DFT results

compound, system, theory, remark, doublet-minus-quartet energy [kJ mol⁻¹]
gaseous Co(SiHCl2)(acac), acac: acetylacetonate, PW6B95-D3(BJ)//ωB97X-D3(BJ), -, 24.0
gaseous Co(Me-amd)(NH2NH), "Me-amd: N,N'-dimethylacetamidinate", PW6B95-D3(BJ)//ωB97X-D3(BJ), a ground state's spin is unsure, -4.3